Within HSE06, the (110) surface of Fr2Te3 (Cmc21) (20.8 Å film) is found to have a computed smallest direct gap of 1.452 eV.
SbSeCl (P21/m) was studied in LDA, where its volume equals 26 Å³ per atom.
Within PBEsol, a Si dopant on an In site (site 1 of 2) in InSb-IV (Cmcm, orthorhombic) (1-in-12 replacement) (remark: doubtful: the cells may differ in a second way, such as a distortion that only some of them made, so their differences needn't come from the stated change) is found to have a lattice constant a of 6.003 Å, a lattice constant b of 6.003 Å, a lattice constant c of 18.27 Å, a mean distance from the doped site to its 8 nearest neighbours of 3.216 Å and a change in volume per atom of 0.703 %.
Within PBEsol, Ba4NiPt7P12 (P-1, triclinic) is found to have a volume of 22 Å³ per atom.